First-principles data

crystal; space group; case; method; result
Ni5AuAgIn5; Cm; -; r2SCAN meta-GGA; "a-axis lattice constant 8.994 Å; unit-cell parameter b 5.372 Å; unit-cell parameter c 8.771 Å"
Mg2IrCuO6; R3; -; r2SCAN meta-GGA; "a-axis lattice constant 5.086 Å; unit-cell parameter c 13.58 Å"
Ti10CuSb5; C2; substitutional W impurity at the Ti site (WTi) (6-fold site), 1 out of 20; r2SCAN meta-GGA; "a-axis lattice constant 11.67 Å; unit-cell parameter b 10.45 Å; unit-cell parameter c 5.224 Å; ⟨d⟩ from the doped site to its 6 NNs 2.710 Å; volumetric strain based on volume per atom -0.386 %"
W2VReS8; Imm2; -; r²SCAN+rVV10; "a-axis lattice constant 3.143 Å; unit-cell parameter b 24.83 Å; unit-cell parameter c 5.453 Å"
CaCo2In9; P6/mmm; Rh substituting for Co, 1 in 6; r2SCAN meta-GGA; "a-axis lattice constant 8.732 Å; unit-cell parameter c 4.172 Å; ⟨d⟩ from the doped site to its 9 NNs 2.775 Å; volumetric strain based on volume per atom 0.798 %"
Ti4MoCo3; P4/mmm; substitutional Zr impurity at the Ti site (ZrTi) (next to 4 Co, 4 Mo and 6 Ti), 1 out of 16; r2SCAN meta-GGA; "a-axis lattice constant 3.048 Å; unit-cell parameter c 11.87 Å; ⟨d⟩ from the doped site to its 14 NNs 2.864 Å; volumetric strain based on volume per atom 1.348 %"
orthorhombic CaMoO3; -; substitutional Sb impurity at the Ca site (SbCa), dopant: Sb, 12.5%; r2SCAN meta-GGA; "a-axis lattice constant 5.646 Å; unit-cell parameter b 7.764 Å; unit-cell parameter c 5.389 Å; ⟨d⟩ from the doped site to its 8 NNs 2.564 Å; volumetric strain based on volume per atom 0.673 %"
In2Al2N3Sb; Pm; substitutional Si impurity at the N site (SiN) (site 3 of 6), 1 out of 12; r2SCAN meta-GGA; "a-axis lattice constant 6.566 Å; unit-cell parameter b 3.458 Å; unit-cell parameter c 12.36 Å; ⟨d⟩ from the doped site to its 2 NNs 2.362 Å; volumetric strain based on volume per atom 5.470 %"